Computed values

| Crystal | Symmetry | System | Functional | Result |
|---|---|---|---|---|
| Ga2AlN3 | P3m1 | uniaxially strained by +1.6% along [0001] | PBEsol | total energy per atom referenced to zero strain 3.225 meV per atom; σ (uniaxial, tension positive) 5.969 GPa |
| calcite-type cobalt(II) carbonate | - | - | optB88-vdW | maximum spin magnetic moment on a single atom 2.556 Bohr magnetons |
| Ga3AsP2O12 | C2 | +0.8% biaxial strain in the (001) plane | PBEsol | total energy per atom referenced to zero strain 0.112 meV per atom; direction-averaged in-plane stress σ_ip (positive for tension) 0.498 GPa |
| PtPdS4 | - | ultrathin sheet | r2SCAN | E_vac − E_CBM 5.2 eV |
| SnSi2 | I4/mmm | at a pressure of 3 GPa | PW91 | D(E) averaged from about 0.2 eV below to about 0.2 eV above E_F 0.443 states/eV per atom; mean Fermi speed 12.95 10⁵ m/s |
| C2SiN4 | Cc | - | HSE06@PBE | calculated band gap 2.9 eV |
| indium monotelluride | P6_3/mmc | (0001) biaxial strain, ε = -2.4% | PBE+D3(BJ) | out-of-plane strain normal to (0001) 1.361 % |
| Zr4S3Se4Te | Cm | - | r²SCAN+D3(BJ) | D_calc 4.967 g cm⁻³; average nearest-neighbor distance 2.632 Å; unit-cell parameter a 26.70 Å; lattice parameter b 3.670 Å; cell parameter along the c axis 6.354 Å; lattice angle β of the conventional cell 103.7 degrees |
| Zn3InAlO6 | R3m | - | HSE03 | calculated minimum direct energy gap 2.877 eV |
| vanadium(III) oxybromide | - | ultrathin sheet, keeping the TiOBr lattice | HSE06 | maximum spin magnetic moment on a single atom 1.881 Bohr magnetons |
| ordered Sc0.5Al0.5N | P3m1 | keeping the GaAlN2 lattice | PW91 | calculated band gap 2.8 eV |
| CoAl3Cu2 | P4mm | at a pressure of 1.5 GPa | WC | D(E) averaged from about 0.2 eV below to about 0.2 eV above E_F 0.482 states/eV per atom |